DFT (LDA) predicts that monoclinic ZnCdMgO₃ [Cm] has an electron band mass of 0.16 m_e.
DFT-PBEsol predicts that MgZn2In2O6 [R3m] (+2.4% biaxial strain in the (0001) plane) has an a-axis lattice constant of 3.502 Å, a c-axis lattice parameter of 40.78 Å, a volumetric mass density of 5.529 g/cm³, an average nearest-neighbor distance of 2.013 Å, a minimum first-shell distance around Zn of 1.939 Å and a maximum distance from Zn to its first-shell neighbors of 2.086 Å.
DFT-PBEsol predicts that orthorhombic Ti₂SiGeO₈ [Immm] (biaxial ε_∥ = +1%, (001) plane) has a volume per atom of 9.7 Å³ per atom.
DFT-PBEsol gives monoclinic MoZrN₂ [C2/m] (biaxial ε_∥ = -1.6%, (001) plane) a maximum distance from Mo to its first-shell neighbors of 2.325 Å and a strain perpendicular to the (001) plane of 1.036 %.
DFT-PBEsol predicts that Ru2Pt [R32] has a volume per atom of 13.9 Å³ per atom.
SevenNet-0 (machine-learned potential) predicts that AuAlAsCl [R3m] has a lowest optical phonon frequency at Γ (imaginary shown as negative) of -44.82 cm^-1.
DFT-PBEsol gives monoclinic CoFeB [Cm] (ε_[010] = +0.8%, uniaxial) a calculated E_gap of 0.00 eV.
DFT-PBE gives cubic ZnMg₃N [Pm3̄m] a calculated E_gap of 0.00 eV.
DFT (LDA) predicts that rhombohedral AlGa₂ScO₆ [R3] has an electron band mass of 0.36 m_e.
PET-OMat-S+D3(BJ) (machine-learned potential) predicts that rhombohedral In₂GaScO₆ [R3] has a volume per atom of 11.9 Å³ per atom.
SevenNet-0 (machine-learned potential) predicts that cubic Rh₂Th [Fd3̄m] has a polycrystalline longitudinal elastic wave velocity v_l of 3.711 km/s, a polycrystalline shear wave velocity of 1.065 km/s and an elastic-constant Debye temperature T_D of 136.1 K.
DFT (LDA) gives RuNiSi4 [R-3m] (at 8 GPa) a D(E) averaged from about 0.2 eV below to about 0.2 eV above E_F of 0.334 states/eV per atom.
DFT (LDA) predicts that monoclinic ordered Sn₀.₂₅Ge₀.₇₅Te [Pm] (biaxial ε_∥ = +2%, (001) plane) has a calculated minimum direct band gap of 0.302 eV.
rev-vdW-DF2 gives trigonal HfWTe₄ [P3m1] a formation energy per atom of -0.29 eV/atom.
vdW-DF-cx gives tetragonal Sn₃Ca₂BaO₉ [P4/mmm] (in the BaSr₂Sn₃O₉ lattice) an electron band mass of 0.17 m_e.
DFT-PBEsol gives rhombohedral ordered GaP₀.₅Sb₀.₅ [R3̄m] a formation energy per atom of -0.04 eV/atom.